Simulation summary

| Compound | Case | Method | Remark | Initial-state Bader charge of Ir (no core hole) [e] | Ir Bader charge (core-hole state, incl. hole charge) [e] |
|---|---|---|---|---|---|
| pristine Ir(111) | surface Ir atom (bonded to 9 Ir, and to Mo of the adsorbate; 0.2 Å above the adsorbate-free surface's top heavy atom) beside intact adsorbed MoF6, surface concentration Γ = 0.98 nm⁻² | r2SCAN on r2SCAN+rVV10 geometries | partly dissociated, with a bond stretched by over 18% | -0.26 | -0.39 |